Computed values

PBEsol predicts that a silicon-for-carbon substitution (site 2 of 2) in C2 Mo1 Ti1 (R3m) (12.5% Si) has a density of states N(E) averaged over approximately EF ± 0.4 eV of 0.186 states/eV per atom.
optB88-vdW predicts that C1 Cr1 Mo1 N1 (P-3m1) has a density of states N(E) averaged over approximately EF ± 0.4 eV of 0.402 states/eV per atom.
HISS predicts that L21 ZrPd2Sn has a density of states N(E) averaged over approximately EF ± 0.4 eV of 0.290 states/eV per atom.
PBEsol predicts that a molybdenum-for-vanadium substitution in A15 V3Pd (Pm-3n) (8.33% Mo) has a density of states N(E) averaged over approximately EF ± 0.4 eV of 1.314 states/eV per atom.